Compound & Case & Theory & sum of the sphere-projected local magnetic moments on the SiF$_3$ at 14.8 fs [Bohr magnetons] & sum of the sphere-projected local magnetic moments on the SiF$_3$ at 29.8 fs [Bohr magnetons] & sum of the sphere-projected local magnetic moments on the SiF$_3$ at 46.3 fs [Bohr magnetons] & sum of the sphere-projected local magnetic moments on the SiF$_3$ at 65.8 fs [Bohr magnetons] & sum of the sphere-projected local magnetic moments on the SiF$_3$ at 91.3 fs [Bohr magnetons] & sum of the sphere-projected local magnetic moments on the SiF$_3$ at 125.8 fs [Bohr magnetons] \\
\hline
HF-modified H-Si(110) (originally one H on each top Si, 4.8 HF/nm² added) & recoil ejection of SiF3 from the surface, one run with SiF$_3$ recoiling as a unit at an initial 5.905 eV along the outward normal, bound to the surface by 1 Si–Si bond, its Si starting 1.43 Å below the uppermost atom, 1.25 nm² supercell at 0 K & r²SCAN molecular dynamics & 0.00 & 0.00 & 0.00 & 0.00 & 0.00 & 0.00 \\